At the DFT (r2SCAN) level, InCdAcO4 (P21/c) shows a formation energy of -2.28 eV atom⁻¹.
According to rev-vdW-DF2, GeH3I (Cmc21) has a formation energy of 0.01 eV atom⁻¹.